{"formula": "AuCu3-type YIn3", "case": "neutral yttrium-site vacancy, 32-atom supercell", "xc": "WC", "average DOS within approximately ±0.4 eV of the Fermi level [states/eV per atom]": 0.468}
{"formula": "ordered Sr0.625Ca0.375", "sg": "I4/mmm", "case": "substitutional lanthanum on the calcium site (next to 2 Ca and 10 Sr), 1/12 substitution", "xc": "r²SCAN+D4", "average DOS within approximately ±0.4 eV of the Fermi level [states/eV per atom]": 1.236}
{"formula": "Sn2S2SeTe", "sg": "P1", "xc": "r²SCAN+D3(BJ)", "average DOS within approximately ±0.4 eV of the Fermi level [states/eV per atom]": 0.166}
{"formula": "LaPd2Sb2", "sg": "P4/nmm", "case": "substitutional germanium on the antimony site (5-fold site), Ge doping level: 25%", "xc": "PBEsol", "average DOS within approximately ±0.4 eV of the Fermi level [states/eV per atom]": 0.467}
{"formula": "WMoSi4", "sg": "C2/m", "xc": "PBEsol", "average DOS within approximately ±0.4 eV of the Fermi level [states/eV per atom]": 0.123}
{"formula": "hexagonal close-packed osmium", "case": "neutral vacancy, 36-atom simulation cell, +1.5% equibiaxial strain parallel to (0001)", "xc": "r2SCAN", "average DOS within approximately ±0.4 eV of the Fermi level [states/eV per atom]": 0.621}
{"formula": "tungsten digermanide (WGe2)", "sg": "I4/mmm", "case": "neutral interstitial hydrogen, 48-atom supercell", "xc": "r2SCAN", "average DOS within approximately ±0.4 eV of the Fermi level [states/eV per atom]": 0.218}
{"formula": "CaBe2Ge2", "sg": "Cmme", "case": "substitutional lead on the germanium site (4-fold site), 1/12 substitution", "xc": "PBE", "average DOS within approximately ±0.4 eV of the Fermi level [states/eV per atom]": 0.154}